- orthorhombic MgRhZn [No. 74]: DFT (r2SCAN) calculated band gap 0.00 eV
- orthorhombic Al3NPAs [No. 44]: r2SCANh calculated band gap 1.37 eV